With PET-OMAD-S (machine-learned potential), we obtain for 3C-SiC (F-43m) an energy relative to wurtzite of -6.20 meV per atom. Calculations on AlBAs2 (R3m) with SevenNet-l3i5 (machine-learned potential) yield an atomic volume of 18.9 Å^3/atom. Calculations on NbW (Cmmm) (at 9 GPa) with revPBE yield a DOS near EF (about ±0.2 eV) of 0.619 states/eV per atom. With DFT (LDA), we obtain for HfPd3 (R-3m) (on the lattice of HfNi3) a DOS near EF (about ±0.4 eV) of 0.182 states/eV per atom. With HSE06@PBE, we obtain for K4ZnAs2 (R-3m) a computed direct band gap of 1.456 eV. Calculations on ordered Zn0.5Cd0.5Te (P-4m2) (+3.6% equibiaxial strain in (001)) with PBE0 yield a computed electronic band gap of 2.44 eV. With DFT-PBE, we obtain for ordered TaAs0.5P0.5 (Imm2) an atomic volume of 16.8 Å^3/atom. With rev-vdW-DF2, we obtain for B2NAs (P3m1) a DOS near EF (about ±0.2 eV) of 0.167 states/eV per atom. Calculations on WMoS3Te (P3m1) with DFT (LDA) yield a computed direct band gap of 0.866 eV. With WC, we obtain for SrSc2TiO6 (Pmc21) a computed electronic band gap of 2.25 eV. Calculations on anatase-type ZrO2 (I41/amd) with DFT (LDA) yield a formation energy of -3.85 eV/atom. In the lab, ZrO2 (phase not stated) shows a formation enthalpy of -1090 kJ/mol (298 K). Calculations on Sn2SiGeO8 (Cmmm) (at 4 GPa) with HSE06@PBE yield a computed direct band gap of 3.532 eV. Calculations on HfNbSiGe (Pmm2) with DFT-PBE yield an atomic volume of 17.5 Å^3/atom. Calculations on H4NF-I with DFT-PBEsol yield a computed electronic band gap of 6.08 eV. Calculations on Zn2SnGeO6 (R3) (+2.25% biaxial strain in (0001), no Poisson relaxation) with HSE06@PBE yield a computed direct band gap of 3.417 eV. Calculations on CoAg3Cu2Sn6 (P-3m1) with SevenNet-l3i5 (machine-learned potential) yield a formation energy of 0.03 eV/atom. Calculations on SnSi7C8 (R3m) with PET-OMat-S (machine-learned potential) yield a formation energy of -0.06 eV/atom. Calculations on PbCd4S5 (C2/m) with SevenNet-l3i5 (machine-learned potential) yield a bulk elastic modulus of 66 GPa. With DFT (LDA), we obtain for Pb4SSeTe2 (C2/m) (uniaxial strain ∥ [100]: +0.75%) an E_strain of 0.233 meV per atom and a uniaxial stress σ (positive in tension) of 0.357 GPa. With SevenNet-0 (machine-learned potential), we obtain for Sc2Al3GaN6 (P4mm) a lowest zone-centre optic mode frequency (negative when imaginary) of 52.15 1/cm. With DFT (LDA), we obtain for ordered Hf0.5Zr0.5As2 (Pmn21) (+1.5% equibiaxial strain in (100)) a longest Zr–X distance (X = first-shell neighbor) of 2.976 Å and a relative change in the (100) interplanar spacing of -1.102 %. Calculations on Pb2TiSnO6 (P4/mmm) with DFT-PBEsol yield an orientationally averaged effective hole mass (harmonic average) of 0.471 m₀. Calculations on CaAgOF (P4/nmm) (lattice fixed to that of PbAgOF) with PBE0@PBE yield a computed direct band gap of 1.938 eV. Calculations on SrV4O8 (C2/m) with DFT-r2SCAN yield a magnetic moment of 0.14 μB/atom.